Simulation summary

Formula	Space group	Theory	Result
Al₅Ca₃Ba₂Si₅	P-6m2	r2SCAN	ΔE for the lowest-energy site swap of two unlike atoms 0.47 eV
SnHgCu₂TeSe₃	Cm	HSE06	p-type Fermi surface complexity factor calculated with the HSE06 hybrid functional 0.9; smallest eigenvalue of the HSE06 hole effective mass tensor 0.33 m_0; largest principal hole effective mass (HSE06) 1.19 m_0; minimum vertical separation between the two highest valence bands near the VBM (HSE06) 0.04 eV; assured p-type complexity factor at the HSE06 level 0.9; assured valence-band density of states effective mass at the HSE06 level 0.48 m_0